Calculated properties

PET-OMat-S (machine-learned potential) gives PtNi3Co2Cr2 (Fmmm, No. 69) a shear modulus (VRH average) of 111.2 GPa, a VRH Young's modulus of 274.2 GPa, a maximum phonon frequency at Γ (simulation cell) of 289.6 cm⁻¹, an energy of mixing ΔE_mix (reference states: CrCoPt2 and CrCoNi2, both in space group P4/mmm) of 8.185 meV atom⁻¹, an isotropic Poisson ratio (VRH) of 0.232 and a polycrystalline longitudinal elastic wave velocity v_l of 5.519 km/s.

HSE06 predicts that Mn substituting for Cu (site 1 of 2) in NiCu3O6 (Cmmm) (1 in 9) (remark: doubtful: the cell isn't fully relaxed) has an electronic density of states near the Fermi level (within about 0.4 eV) of 0.004 states/eV per atom, a total magnetization of the cell of 15 μB and a largest on-site spin moment of 3.361 μB.

PBEsol gives In2AlGa3Sb3As3 (P1, No. 1) a formation enthalpy of -0.2 eV/atom.

PET-MAD-S 1.6 (machine-learned potential) gives lead hafnate(010) surface (P21/m, No. 11) (8.6 Å slab) a γ_surf of 0.9 J/m^2.

PET-MAD-S 1.6 (machine-learned potential) predicts that MgHg2S3 (Imm2) has a lowest Γ-point phonon frequency excluding acoustic modes (imaginary reported as negative) of 25.30 cm⁻¹.

PBEsol predicts that Ga5AlTi9 (Cm, No. 8) has a mean interatomic distance between aluminum and its 14 nearest neighbouring atoms of 2.921 Å and a mean interatomic distance between gallium and its 14 nearest neighbouring atoms of 2.916 Å.

vdW-DF3-opt1 gives a (010) film of Co2Ge3 (about 10 Å thick, with Si for the outermost Ge) a computed electronic band gap of 0.0 eV.

PBEsol predicts that the (110) surface of NbVFe2 (P4/mmm) (3.9 Å film) (remark: doubtful) has a work function of 4.4 eV.

GAM gives Na substituting for Cd in CdAl2SnO6 (R3) (1 in 7) (remark: doubtful: the moment doesn't fit the electron count, so bands are partly filled on this k-mesh) a total magnetization of the cell of 0.521 μB and a largest on-site spin moment of 0.027 μB.

PBEsol predicts that silver at the nickel position in Al4NiPt2Ru (I4/mmm, No. 139) (substituted fraction x = 1/4) has a substitutional energy of 1.1 eV.

PBEsol gives IrRuO4 (I41md, No. 109) a formation enthalpy of -1.0 eV/atom.

PBEsol predicts that the neutral hydrogen interstitial in In2CdGeO6 (R3, No. 146) (40-atom supercell) has a computed maximum gap around the Fermi energy of 0.929 eV and a computed energy gap between occupied and unoccupied states of 0.000 eV.

r2SCAN gives silver at the cadmium position in CdBeGe2P4 (I-4, No. 82) (substituted fraction x = 1/5) a substitutional energy of 1.3 eV.

r2SCAN predicts that the (010) surface of Mg8Ag2In (Imm2) (7.1 Å film) has a work function of 3.6 eV.

PET-OMat-S (machine-learned potential) gives NiPtAgCuAl4 (Pmm2) a V/N of 15 Å^3/atom.

r2SCAN predicts that AlV5(100) surface (Cmmm, No. 65) (6.4 Å slab) has an electronic density of states near the Fermi level (within about 0.2 eV) of 1.193 states/eV per atom.

HSE06 predicts that palladium at the ruthenium position (site 1 of 5) in IrRu4 (P-6m2, No. 187) (4.17% Pd-doped) has an electronic density of states near the Fermi level (within about 0.4 eV) of 0.637 states/eV per atom.

r2SCAN gives aluminum at the indium position (4-fold site) in In3S4 (I41/amd, No. 141) (substituted fraction x = 1/12) a substitutional energy of -1.1 eV.

HISS predicts that a 2D form of ordered Hf0.5Zr0.5S2 (C2/m, No. 12) (1-layer slab) has a computed electronic band gap of 2.5 eV.

HSE06 predicts that ordered YTe0.5Se0.5 (P63/mmc, No. 194) has an electronic density of states near the Fermi level (within about 0.4 eV) of 0.300 states/eV per atom.

HSEsol gives CdMg2Se2Te(100) surface (Cmc21, No. 36) (13.0 Å slab) a computed electronic band gap of 3.0 eV.

LDA gives PdNbSi(10-10) surface (P-62m, No. 189) (14.8 Å slab) a computed electronic band gap of 0.0 eV.

r²SCAN+D3(BJ)-ATM gives the (010) surface of In3Se2S2 (C2/m) (9.6 Å film) a work function of 4.7 eV.

PET-MAD-S 1.6 (machine-learned potential) predicts that Cu4PbCa3As4F4 (I4mm, No. 107) has a bulk modulus B_0 of 60 GPa.